Crystal & Space group & Case & Theory & Remark & Result \\
\hline
monoclinic gallium oxide & - & $\mathrm{Hf_{Ga}}$-$\mathrm{Vac_{Ga}}$ pair, at Ga sites with 4 O neighbors (average 1.84 Å) and 4 O neighbors (average 1.84 Å), spin moment 2 μB in the +2 charge state and 1 μB in the +1 charge state & HISS + one-dimensional multiphonon theory with HSE06 coupling & one charge is never the lowest (negative U); the pair isn't bound at some charges; the carrier changes its orbital on the way; one vibration describes it poorly; the host also self-traps holes; from an extrapolated curve; other routes probably dominate; the repulsion is overstated; such values missed their lab check badly, and real capture can be far faster & hole capture cross-section σ$_p$ at 300 K via direct multiphonon emission, defect charge q = +1 before capture 7e-21 cm² \\
thermal ALD of Ni on Ni(111) from Ni(dmap)2, then N2H4 & - & doses: 10 Pa for 2 s then 100 Pa for 10 s, with 5 s purges, dmap: 1-dimethylamino-2-propoxide & a mean-field microkinetic model on optB88-vdW//rev-vdW-DF2 (worse than guessing on published processes) & this model missed its lab check; the model has no sink for the precursor's carbon, so any that stays limits growth; saturation is unsure, as dense layers rebuild the surface; self-limited growth & net Ni growth per cycle at 300 °C 15 atoms/nm² \\
amorphous multicomponent oxide with In, Ga and Zn cations in a mole ratio of 5:1:6 & - & In atom (with a share of the trapped electrons; neighbours O at 2.10, 2.14 and 2.22 Å; nearest metal In at 2.98 Å; 3.08 Å from the defect) at interstitial H (charge -1; as a hydroxyl; nearest metals In at 2.6 Å, In at 2.6 Å, In at 2.6 Å, Ga at 2.7 Å and Zn at 2.9 Å) & r²SCAN & not checked against measurements; a learned potential made the glass; it may ionize in a larger cell; metals trap two of the electrons, and in HSE06 such forms are almost never as stable as charge +1; includes a lasting rearrangement of the glass; without the cell's charged background, about 0.2 eV higher per unit of positive charge; with the core hole its sign may differ & In 1s XPS binding energy shift (initial-state approximation) referenced to the mean of all In sites in the defect-free film 0.07 eV; initial-state In 1s core-level binding energy shift relative to the same atom in the defect-free structure -0.04 eV \\
fluorinated monoclinic HfO2(-111), with 18.3 F per nm² & - & surface Hf atom (bonded to 5 F and 3 O; 2.1 Å below the adsorbate-free surface's top heavy atom; one of 2 alike) beside intact adsorbed TiCl4, coverage 0.76 per nm² & HSE06 ΔSCF on r²SCAN+rVV10 geometries & its lab check passed, but had no case like this; the surface is metastable, as it has a lower form; partly dissociated, with a bond stretched by over 18%; its calibration, in a metal, may not carry over; a bond of the surface opens; less sure for a transition metal in a compound & Hf 4f7/2 core ionization energy (relative to the vacuum level of the surface with no adsorbate, calibrated using one experimental peak) 24.39 eV \\
CH$_3$CH(CH$_3$)OH* on CH$_2$CHCH$_2$-precovered Ru(0001), 2.9 CH$_2$CHCH$_2$ nm⁻² & - & supercell area of 1.02 nm² & rev-vdW-DF2 & this method missed its lab check on clean surfaces; it binds differently on the clean surface & ΔE$_{ads}$ relative to the clean surface (positive = weaker adsorption) 0.23 eV \\
cubic nickel monoaluminide & Pm$\bar{3}$m, #221 & under [221] uniaxial tensile stress & r²SCAN & past the first instability in r2SCAN & transverse strain along [1$\bar{1}$0] at 10% tensile strain 0.2 %; transverse strain along [1$\bar{1}$0] at 12.5% tensile strain 0.2 %; transverse strain along [1$\bar{1}$0] at 15% tensile strain 0.1 %; transverse strain along [1$\bar{1}$0] at 17.5% tensile strain 0.0 %; transverse strain along [1$\bar{1}$0] at 20% tensile strain -0.1 %; transverse strain along [1$\bar{1}$0] at 22.5% tensile strain -0.2 % \\
La$_2$O$_3$(0001) (hexagonal, hydroxylated, 10.0 OH/nm²) & - & surface O atom (bonded to 3 La, and to Al of the adsorbate; 0.3 Å below the adsorbate-free surface's top heavy atom) beside the adsorbed product of the step O-AlMeCl* + H2O → O-AlCl(OH)* + CH4 (earlier: AlMe2Cl monomer binds at O-H and loses Me as CH4), areal coverage of 0.83 per square nanometer & r²SCAN ΔSCF on r²SCAN+rVV10 geometries & its lab check passed, but had no case like this; one of several forms of this termination; the surface is metastable, as it has a lower form; the substrate's O line converged slowly; the product may have lower forms & initial-state contribution to the substrate-referenced oxygen 1s binding-energy shift -0.01 eV \\
hydrogen interstitial (H_i) in amorphous In-W oxide with In:W = 5:1 & - & sample #1, 165 atoms & HSE06 (relaxed in HSE06) & a learned potential made the glass; not checked against measurements; the RPA puts such levels lower in energy & thermodynamic transition level (+1/-1) below E$_C$ (most favorable site per charge state, only hydride configurations at q = -1) -0.65 eV; energy of the conduction band minimum relative to the (+1/-1) transition level, between each charge state's most favourable site -0.16 eV \\
SiH$_4$* + Cl* -> SiH$_3$* + HCl* step on the Si-terminated Mo$_5$Si$_3$(110) slab & - & - & harmonic transition-state theory on rev-vdW-DF2 & this method missed its lab check on barriers; only an estimate, as no saddle converged & log10 of the forward rate constant in site⁻¹ s⁻¹ at 200 °C and unit coverages -7.3; log10 of the forward rate constant in site⁻¹ s⁻¹ at 300 °C and unit coverages -3.7; log10 of the forward rate constant in site⁻¹ s⁻¹ at 400 °C and unit coverages -1.2; lg(k$_{rev}$/s⁻¹) at 300 °C, site-normalised, unit coverages 4.9 \\
hydroxylated wurtzite ZnO(0001), with 5.6 bridging OH per nm² & - & surface Zn atom (bonded to 3 O, and to N of the adsorbate; 1.2 Å below the adsorbate-free surface's top heavy atom) beside the adsorbed product of the step O-SnMe(NMe2)2* + H2O → O-SnMe(NMe2)(OH)* + HNMe2 (earlier: SnMe(NMe2)3 binds at O-H and loses NMe2 as HNMe2), coverage 0.92 per nm² & r²SCAN ΔSCF on r²SCAN+rVV10 geometries & its lab check passed, but had no case like this; the slab has an unscreened polarization field; the slab's own field lowers the top's lines by roughly 0.2 eV against the substrate's; its calibration, in a metal, may not carry over; the product may have lower forms & Zn 2p3/2 core ionization energy (relative to the vacuum level of the surface with no adsorbate, calibrated using one experimental peak) 1024.32 eV \\
amorphous SiO$_2$ on an amorphous InGaZnO$_4$ substrate (structural model 2) & - & O atom (bonded to 1 Ga at 1.97 Å, 2 Zn at 1.99 to 2.04 Å and 1 In at 2.36 Å; 2.9 Å from the defect's centre; 3.3 Å into the amorphous InGaZnO4 from the interface) at Cu on Ga's site with added H (charge -1; 3.7 Å into the amorphous InGaZnO4 from the interface) in a stack & r²SCAN ΔSCF on HSE06 geometries & atoms' shifts narrowly missed their lab check; one small model of the interface; includes a wider rearrangement of the stack; a lower structure may be missing & O 1s chemical shift from the average binding energy in the bulk-like region of the amorphous InGaZnO$_4$ in the absence of the defect -0.15 eV \\
CuAu-I GaAlAs$_2$ & - & point defect $\mathrm{Ce_{Al}}$, ordered phase of the alloy & HSE & not checked against measurements & only stable charge state 0.00 e \\